First-principles data

compound & space group & case & theory & remark & Hf-177 isotropic HFCC [MHz] & b(¹⁷⁷Hf) in A∥ = a + 2b [MHz] \\
\hline
monoclinic HfO$_{2}$ & P2$_{1}$/c, No. 14 & Li$_{\mathrm{Hf}}$ center, charge -2, spin 1/2, about C1 symmetry, nucleus: Hf with 7 O at 2.04 to 2.26 Å, 4.76 Å from the atom with the most spin & PBEsol on HSE06 geometries & this charge is never the stable one; the isotropic part lacks core polarization & -0.15 & 0.69 \\